DFT results

Q: What does r2SCAN+SOC give for a neutral Vac(Mg) center (site 2 of 2) in CaMg6Y [P-6m2] (48-atom cell)?
A: The density of states within about 0.4 eV of the Fermi level is 0.650 states/eV per atom.

Q: What does r2SCAN give for a neutral Vac(Ti) center (17-fold site) in Ti5Si3N [P6_3/mcm] (36-atom cell)?
A: The density of states within about 0.4 eV of the Fermi level is 0.540 states/eV per atom.

Q: What does optB86b-vdW give for a neutral Yb vacancy in YbRu2Si2 [I4/mmm] (25-atom cell)?
A: The density of states within about 0.4 eV of the Fermi level is 0.471 states/eV per atom.

Q: What does vdW-DF-C09 give for a Zr(Y) center (7-fold site) in Y4Ir2Pd [R-3m] (1 in 16)?
A: The density of states within about 0.4 eV of the Fermi level is 0.563 states/eV per atom.

Task: estimate the r2SCAN result for an As(Si) center (10-fold site) in MoSi2 [Pnma] (1 in 16).
Answer: density of states within about 0.4 eV of the Fermi level 0.119 states/eV per atom

Task: estimate the r2SCAN result for Ca6Mg5Al [Immm].
Answer: density of states within about 0.4 eV of the Fermi level 0.691 states/eV per atom

Task: estimate the PBEsol result for a Ge(Al) center (site 2 of 2) in ordered Sc3In0.25Al0.75 [P4/mmm] (1 in 6).
Answer: density of states within about 0.4 eV of the Fermi level 1.324 states/eV per atom

Q: What does HISS give for Fe2Al3Si [Fd-3m]?
A: The density of states within about 0.4 eV of the Fermi level is 0.265 states/eV per atom.

Task: estimate the r2SCAN result for TiPd3 [I4/mmm].
Answer: density of states within about 0.4 eV of the Fermi level 0.571 states/eV per atom

Q: What does HSE06 give for Co substituting for Cu (next to 5 Al, 2 Cu and 3 Pt) in Pt2Cu3Al4 [P2/m] (1 in 12)?
A: The density of states within about 0.4 eV of the Fermi level is 0.289 states/eV per atom.

Q: What does HSE06 give for an In(Cu) center in L12 AuCu3 [Pm-3m] (1 in 24)?
A: The density of states within about 0.4 eV of the Fermi level is 0.241 states/eV per atom.

Q: What does r2SCAN give for Y substituting for Ba in Ba2Pt4Ga3Sb [C222] (1 in 6)?
A: The density of states within about 0.4 eV of the Fermi level is 0.390 states/eV per atom.

Task: estimate the PBEsol result for Pd6Au5Al [Immm] (remark: doubtful: it relaxed to a cell whose proportions differ from the given one's by over 8%).
Answer: density of states within about 0.4 eV of the Fermi level 0.500 states/eV per atom

Task: estimate the PBEsol result for a neutral Vac(Cu) center (next to 4 Ag, 2 Al and 6 Cu) in Ag6Cu5Al [Amm2] (36-atom cell).
Answer: density of states within about 0.4 eV of the Fermi level 0.318 states/eV per atom

Q: What does PBEsol give for a Pt(Au) center (site 3 of 4) in Au9CuIn2 [P4/mmm] (1 in 18)?
A: The density of states within about 0.4 eV of the Fermi level is 0.325 states/eV per atom.

Q: What does HSE06 give for a Ta(Ti) center in Ti2NbZn3 [P4/mmm] (1 in 8)?
A: The density of states within about 0.4 eV of the Fermi level is 0.572 states/eV per atom.

Task: estimate the r2SCAN result for Ca2Pt3CuAs4 [P-4m2].
Answer: density of states within about 0.4 eV of the Fermi level 0.330 states/eV per atom

Task: estimate the BEEF-vdW result for a Cu(Ni) center in Mo4Ni3 [P6/mmm] (16.7% Cu).
Answer: density of states within about 0.4 eV of the Fermi level 1.163 states/eV per atom

Task: estimate the HSE06 result for HfCo4Ge6 [I-42m].
Answer: density of states within about 0.4 eV of the Fermi level 0.369 states/eV per atom

Task: estimate the PBEsol result for a Hf(Sc) center in MgSc2Ir [Fm-3m] (1 in 16).
Answer: density of states within about 0.4 eV of the Fermi level 0.653 states/eV per atom

Q: What does r2SCAN give for a neutral H(i) center in Sr5Tl3 [Fmmm] (32-atom cell)?
A: The density of states within about 0.4 eV of the Fermi level is 0.980 states/eV per atom.

Q: What does PBEsol give for Pd2AuSn [P4/mmm]?
A: The density of states within about 0.4 eV of the Fermi level is 0.506 states/eV per atom.

Task: estimate the rVV10 result for GeTe [R-3m].
Answer: density of states within about 0.4 eV of the Fermi level 0.107 states/eV per atom

Task: estimate the PBEsol result for V3B2 [P4/mbm].
Answer: density of states within about 0.4 eV of the Fermi level 0.394 states/eV per atom

Task: estimate the r2SCAN+rVV10 result for 1T-TiSe2 (remark: doubtful: the average over energy may be far from the value at the Fermi level itself, and can even change the other way).
Answer: density of states within about 0.4 eV of the Fermi level 0.290 states/eV per atom

Q: What does N12 give for a neutral Vac(Al) center in MnAu4Al2 [I4/mmm] (28-atom cell)?
A: The density of states within about 0.4 eV of the Fermi level is 0.507 states/eV per atom, the spin polarisation near the Fermi level is 2.34 % and the largest spin moment on one atom is 3.368 μB.

Q: What does MS0 give for a neutral Vac(Ta) center (site 2 of 3) in Ta3MoC2 [P3m1] (24-atom cell)?
A: The density of states within about 0.4 eV of the Fermi level is 0.444 states/eV per atom.

Task: estimate the r2SCAN+D3(BJ)-ATM result for ZrTi5Ga2C2 [Amm2].
Answer: density of states within about 0.4 eV of the Fermi level 0.623 states/eV per atom and energy of mixing from Ti3GaC and Zr3GaC in the Cmcm structure 15.27 meV/atom

Q: What does r2SCAN+SOC give for a Mo(V) center (site 1 of 3) in V10Ga6C [P-31m] (1 in 20)?
A: The density of states within about 0.4 eV of the Fermi level is 0.658 states/eV per atom.

Q: What does rev-vdW-DF2 give for a neutral Vac(Sr) center (16-fold site) in SrZnGa [Imm2] (24-atom cell)?
A: The density of states within about 0.4 eV of the Fermi level is 0.444 states/eV per atom.

Q: What does PBEsol give for a neutral Sn vacancy (site 3 of 3) in Sn3Ge5 [Cm] (32-atom cell)?
A: The density of states within about 0.4 eV of the Fermi level is 0.218 states/eV per atom.

Task: estimate the r2SCAN result for W substituting for Ta (site 1 of 5) in Ta5Nb5C2N3 [P3m1] (6.67% W).
Answer: density of states within about 0.4 eV of the Fermi level 0.394 states/eV per atom